Computed values

ScNbP (Pnma) was studied in DFT-r2SCAN, where its G equals 96.0 GPa, its elastic modulus equals 237 GPa, its Poisson's ratio (μ) equals 0.23, its ρ equals 5.47 g cm⁻³, its bulk modulus (K) equals 148 GPa and its universal anisotropy index A^U equals 0.14.
Sr2LaAu6 (P6/mmm) was studied in DFT-r2SCAN, where its G equals 17.4 GPa, its elastic modulus equals 48.2 GPa, its Poisson's ratio (μ) equals 0.38, its ρ equals 11.1 g cm⁻³, its bulk modulus (K) equals 59.7 GPa and its universal anisotropy index A^U equals 1.5.